Crystal; Symmetry; Case; Method; Cubic anharmonic force as a percentage of the harmonic force at classical thermal displacements; Four-phonon percentage of the total scattering rate of heat-carrying phonons; Coherence contribution to lattice thermal conductivity in percent
PtPdS2; Pmmm; for T = 300 K; r2SCAN; 14; 8; 0.00
ZnGaAlO4; Imma; at 600 K; r2SCAN; 19; 6; 7
CrMnCoO4; P4_122; for T = 600 K; r2SCAN+U; 22; 5; 11
FeLi2SiO4; Pmn2_1; for T = 600 K; r2SCAN+U; 22; 11; 12
ZnSnAsP; R3m; at 300 K; r2SCAN; 17; 15; 0.00
SrMn2(P2O7)2; P-1; at 300 K; r2SCAN+U; 14; 19; 15
Ba2MgO3; C2/c; at 300 K; r2SCAN; 18; 9; 22
Ni3O4; Cmmm; at 300 K; r2SCAN+U; 13; 3; 1